Computed values

1. [Mn(C6H6O7)(H2O)3] in water, octahedral, sextet, ligand bound by 1 alcohol OH and 2 carboxyl O, protonated at carboxyl O and coordinated alcohol O; ligand, in any protonation state: citrate: B3LYP-D4/C-PCM with 12 explicit outer waters average Mn–O(carboxyl) bond length 2.157 angstrom, mean interatomic distance from Mn to the ligand's alcoholic OH 2.264 angstrom, average Mn–OH₂ bond length 2.220 angstrom, no. of H-bonds donated to outer H₂O 7, number of hydrogen bonds accepted from outer-sphere water molecules 6